First-principles data

In$_{3}$GaAs$_{3}$Bi (space group P4/mmm) / DFT (PBEsol) / reflectance at 589 nm 73.35 % / 589 nm refractive index 3.336 / 193 nm refractive index 0.879 / imaginary refractive index (193 nm) 2.160
In$_{2}$B$_{3}$N$_{3}$P$_{2}$ (space group I-4m2) / MS-B86bl / reflectance at 589 nm 60.18 % / 193 nm refractive index 1.380 / imaginary refractive index (193 nm) 1.611
Ta3SnO8 (space group P2) / rMS-RPBEl / reflectance at 589 nm 17.43 % / 589 nm refractive index 2.407 / imaginary refractive index (589 nm) 0.231 / 193 nm refractive index 1.972 / imaginary refractive index (193 nm) 1.630
AgCu2GaS4 (space group Pmn21), -3% uniaxial strain along [001] / DFT (r2SCAN) / reflectance at 589 nm 3.719 % / 589 nm refractive index 1.266 / imaginary refractive index (589 nm) 0.353 / 193 nm refractive index 2.275 / imaginary refractive index (193 nm) 1.360
LaZn$_{2}$GeC (space group Cmcm), +1.6% biaxial strain in the (001) plane, other dimensions held / DFT (r2SCAN) / reflectance at 589 nm 45.10 % / 589 nm refractive index 3.109 / imaginary refractive index (589 nm) 2.402 / 193 nm refractive index 1.195 / imaginary refractive index (193 nm) 2.005
MnB$_{4}$ (space group Pnnm) / DFT (r2SCAN) / reflectance at 589 nm 39.90 % / 589 nm refractive index 3.863 / 193 nm refractive index 2.094 / imaginary refractive index (193 nm) 1.923
Sr$_{2}$InAg$_{4}$Ga$_{3}$ (space group P-4m2) / SCAN (remark: doubtful) / reflectance at 589 nm 75.34 % / imaginary refractive index (589 nm) 4.163
Ti$_{2}$SnN (space group P6$_{3}$/mmc) / DFT (PBEsol) / reflectance at 589 nm 51.34 % / 589 nm refractive index 3.233 / imaginary refractive index (589 nm) 2.943 / 193 nm refractive index 1.586 / imaginary refractive index (193 nm) 2.322
Ca2AlGaN2 (space group P4mm) / DFT (r2SCAN) / reflectance at 589 nm 19.41 % / 589 nm refractive index 2.191 / imaginary refractive index (589 nm) 0.833 / 193 nm refractive index 1.522 / imaginary refractive index (193 nm) 1.337
Cu2HgSnSSe3 (space group Aem2) / DFT (PBEsol) / reflectance at 589 nm 29.50 % / 589 nm refractive index 2.866 / imaginary refractive index (589 nm) 1.146 / 193 nm refractive index 1.861 / imaginary refractive index (193 nm) 1.920
Fe$_{4}$AlSi$_{3}$ (space group P4/mmm), -1.6% biaxial strain in the (100) plane / DFT (PBEsol) / reflectance at 589 nm 53.04 % / 589 nm refractive index 3.321 / imaginary refractive index (589 nm) 3.101 / 193 nm refractive index 3.133 / imaginary refractive index (193 nm) 1.843
Nb$_{3}$CrC$_{2}$N$_{2}$ (space group P3m1), on the lattice of Nb3MoC2N2 / DFT (r2SCAN) / reflectance at 589 nm 46.08 % / 589 nm refractive index 3.570 / imaginary refractive index (589 nm) 2.366 / 193 nm refractive index 1.962 / imaginary refractive index (193 nm) 2.358
MgPt$_{4}$Zn$_{3}$ (space group I4/mmm) / DFT (r2SCAN) / reflectance at 589 nm 56.89 % / 589 nm refractive index 2.281 / imaginary refractive index (589 nm) 3.225 / 193 nm refractive index 1.609 / imaginary refractive index (193 nm) 1.869
PbNbO$_{3}$ (space group Pm-3m) / MN15-L / reflectance at 589 nm 49.15 % / 589 nm refractive index 0.382 / imaginary refractive index (589 nm) 1.046 / 193 nm refractive index 2.056 / imaginary refractive index (193 nm) 1.723
CdGeSe (space group P3m1) / mBEEF / reflectance at 589 nm 69.08 % / 589 nm refractive index 3.221 / imaginary refractive index (589 nm) 4.884 / 193 nm refractive index 0.908 / imaginary refractive index (193 nm) 1.790
TiAgAl$_{3}$ (space group P3m1) / MS-PBEl / reflectance at 589 nm 43.05 % / 589 nm refractive index 2.964 / imaginary refractive index (589 nm) 2.260 / 193 nm refractive index 0.802 / imaginary refractive index (193 nm) 2.233
YAgCuCd (space group F-43m) / DFT (r2SCAN) / reflectance at 589 nm 68.83 % / 589 nm refractive index 1.044 / imaginary refractive index (589 nm) 3.036 / 193 nm refractive index 0.920 / imaginary refractive index (193 nm) 2.061
Al$_{3}$B$_{3}$As$_{4}$Sb$_{2}$ (space group P3m1) / DFT (r2SCAN) / reflectance at 589 nm 32.17 % / 589 nm refractive index 3.589 / imaginary refractive index (589 nm) 0.326 / 193 nm refractive index 1.409 / imaginary refractive index (193 nm) 2.919
Na2MnSnS4 (space group I-4) / DD-PBE0 / reflectance at 589 nm 16.24 % / 589 nm refractive index 2.350 / imaginary refractive index (589 nm) 0.000 / 193 nm refractive index 2.218 / imaginary refractive index (193 nm) 0.982
Hg$_{3}$S$_{2}$Se (space group P6$_{3}$mc), at 2 GPa / SCAN / reflectance at 589 nm 26.65 % / 589 nm refractive index 2.983 / imaginary refractive index (589 nm) 0.635 / 193 nm refractive index 2.829 / imaginary refractive index (193 nm) 1.506
ZnTe (space group P6$_{3}$/mmc), at 4 GPa / AM05 / reflectance at 589 nm 33.92 % / 589 nm refractive index 3.730 / imaginary refractive index (589 nm) 0.452 / 193 nm refractive index 1.430 / imaginary refractive index (193 nm) 2.062 [experiment: ZnTe (zincblende, F-43m) at ambient pressure: refractive index 3.06 (single crystal, at 589 nm, 298 K)]
FeRhIr$_{4}$ (space group Amm2) / DFT (r2SCAN) / reflectance at 589 nm 71.60 % / 589 nm refractive index 3.287 / imaginary refractive index (589 nm) 5.284 / 193 nm refractive index 0.911 / imaginary refractive index (193 nm) 2.263
Mn$_{6}$BSi$_{2}$ (space group P-62m), spins alternating (0001) planes / DFT (r2SCAN) / reflectance at 589 nm 54.34 % / 589 nm refractive index 4.128 / imaginary refractive index (589 nm) 3.141 / 193 nm refractive index 1.910 / imaginary refractive index (193 nm) 1.924
ZnGeSe (space group P3m1), on the lattice of HgGeSe / r2SCAN+rVV10 / reflectance at 589 nm 53.40 % / 589 nm refractive index 4.521 / imaginary refractive index (589 nm) 2.885 / 193 nm refractive index 0.664 / imaginary refractive index (193 nm) 2.030